Calculated properties

| crystal | system | functional | remark | calculated mean energy of the minority-spin Te p level in the gap relative to the VBM [eV] | calculated lower edge of the minority-spin Te p in-gap level relative to the valence band maximum [eV] | calculated top of the minority-spin Te p impurity band in the band gap, measured from the valence band maximum [eV] | filling of the minority-spin Te p level in the gap [%] | Te projection of the minority-spin Te p-like in-gap band [%] |
|---|---|---|---|---|---|---|---|---|
| AlN (P63mc) with Te on 1.39% of the N sites (6.7×10²⁰ cm⁻³) | periodic array of neutral dopants, at the undoped r2SCAN lattice, site symmetry m, no spin-orbit coupling | r2SCAN | not checked against measurements; the valence band edge is ill-defined | 0.55 | 0.34 | 0.76 | 100 | 39 |